We ran ωB97X-D3(BJ) on gaseous 4-MeC6H4NH2⁺ (doublet, cation of: 4-methylaniline) and found that its d(N-H) is 1.011 Å, its d(N-C) is 1.329 Å, its shortest distance between two bonded carbon atoms is 1.369 Å, its greatest internuclear distance between two C atoms bonded to each other is 1.492 Å, its minimum C-H bond length is 1.093 Å and its longest C–H bond distance is 1.106 Å.
We ran r²SCAN on an N dangling bond (back-bonded to two Si atoms) with added H near the Si<sub>3</sub>N<sub>4</sub>/Si(001) interface (at a depth of 4.4 Å in amorphous Si<sub>3</sub>N<sub>4</sub> from interface 1) (remark: one site in one model; this method missed its lab check) and found that its N-H bond length, charge state 0 is 1.014 Å, its N-H stretch harmonic vibrational frequency in the 0 charge state is 3513 cm-1, its anharmonic N–H stretching frequency, charge state 0 is 3363 cm-1, its harmonic N–D stretching frequency, charge state 0 is 2567 cm-1 and its N-D stretch frequency including anharmonicity, defect charge 0 is 2486 cm-1.
When a regular Si-Si bond with added NH near the interface of Si4O5N2 on Si(001) (d<sub>int</sub> = 1.0 Å (in Si, from interface #1)) is calculated with r²SCAN (remark: one site in one model; this method missed its lab check), the N-H bond length, charge state 0 is 1.018 Å, the N-H stretch harmonic vibrational frequency in the 0 charge state is 3467 cm-1, the anharmonic N–H stretching frequency, charge state 0 is 3319 cm-1, the harmonic N–D stretching frequency, charge state 0 is 2533 cm-1 and the N-D stretch frequency including anharmonicity, defect charge 0 is 2454 cm-1.
We ran ωB97X-D3(BJ) on gaseous 4-ClC6H4NH2⁺ (doublet, cation of: 4-chloroaniline) and found that its d(N-H) is 1.012 Å, its d(N-C) is 1.328 Å, its shortest distance between two bonded carbon atoms is 1.368 Å, its greatest internuclear distance between two C atoms bonded to each other is 1.438 Å, its d(C-H) is 1.093 Å and its d(C-Cl) is 1.683 Å.
When an N dangling bond (backed by two Si) with added H near the interface of Si2N2O on Si(001) (4.6 Å into the amorphous Si2N2O from interface 1) is calculated with r²SCAN (remark: one site in one model; this method missed its lab check), the N-H bond length, charge state 0 is 1.022 Å, the N-H stretch harmonic vibrational frequency in the 0 charge state is 3432 cm-1, the anharmonic N–H stretching frequency, charge state 0 is 3288 cm-1, the harmonic N–D stretching frequency, charge state 0 is 2507 cm-1 and the N-D stretch frequency including anharmonicity, defect charge 0 is 2430 cm-1.
When an N dangling bond (backed by three Ga) with added H near the interface of SiO2 on GaN(1-100) (z = 0.9 Å into GaN, with z = 0 at interface 2) is calculated with r²SCAN (remark: one site in one model; this method missed its lab check), the N-H bond length, charge state 0 is 1.024 Å, the N-H stretch harmonic vibrational frequency in the 0 charge state is 3395 cm-1, the anharmonic N–H stretching frequency, charge state 0 is 3247 cm-1, the harmonic N–D stretching frequency, charge state 0 is 2481 cm-1 and the N-D stretch frequency including anharmonicity, defect charge 0 is 2401 cm-1.
When an N dangling bond (backed by three Ga) with added H near the interface of Al2SiO5 on GaN(0001) (interface 2 (Al<sub>2</sub>SiO<sub>5</sub> on N-polar GaN(000-1)), 1.2 Å into the GaN) is calculated with r²SCAN (remark: one site in one model; this method missed its lab check), the N-H bond length, charge state 0 is 1.021 Å, the N-H stretch harmonic vibrational frequency in the 0 charge state is 3427 cm-1, the anharmonic N–H stretching frequency, charge state 0 is 3277 cm-1, the harmonic N–D stretching frequency, charge state 0 is 2504 cm-1 and the N-D stretch frequency including anharmonicity, defect charge 0 is 2423 cm-1.
When the N_O-H complex near the amorphous Al<sub>2</sub>O<sub>3</sub>/bixbyite In<sub>2</sub>O<sub>3</sub>(001) interface (at a depth of 0.1 Å from interface 1 in bixbyite In<sub>2</sub>O<sub>3</sub>) is calculated with r²SCAN (remark: one site in one model; this method missed its lab check), the N-H bond length, charge state 0 is 1.018 Å, the N-H stretch harmonic vibrational frequency in the 0 charge state is 3467 cm-1, the anharmonic N–H stretching frequency, charge state 0 is 3313 cm-1, the harmonic N–D stretching frequency, charge state 0 is 2533 cm-1 and the N-D stretch frequency including anharmonicity, defect charge 0 is 2451 cm-1.